monoclinic HfO2 in P21/c, #14, pair made of aluminum at the hafnium position and tungsten at the hafnium position (AlHf–WHf), charge 0, spin 1/2, about C1 symmetry, nucleus: Hf with 7 O at 2.03 to 2.31 Å, 3.49 Å from the atom with the most spin by HSE06 hybrid DFT (remark: hardly checked against measurements for such a metal; the isotropic part lacks core polarization) => principal ¹⁷⁷Hf hyperfine value (smallest in size) 5.85 MHz, principal ¹⁷⁷Hf hyperfine value (middle in size) 6.37 MHz, principal ¹⁷⁷Hf hyperfine value (largest in size) 6.51 MHz